Computed values

amorphous In-Ga-Zn-O (In:Ga:Zn = 2:3:1), O vacancy with one H 2.3 Å away (charge 0; as H on metal; the missing O was bonded to 2 In and 1 Ga; the metals nearest to the vacant site are Ga at 1.6 Å, In at 1.9 Å, In at 3.3 Å, In at 3.4 Å and Ga at 3.6 Å) by HSE06 on r2SCAN geometries (remark: not checked against measurements; a learned potential made the glass; this form is never the stable one in HSE06) => square root of the second central moment of the full EPR spectrum due to In, Ga and H hyperfine interactions 214.0 mT, standard deviation of the full EPR spectrum due to In, Ga and H hyperfine splittings excluding the largest-contributing nucleus 37.8 mT, participation ratio P of the spin distribution (~170-atom cell, whole cell = 1) 0.041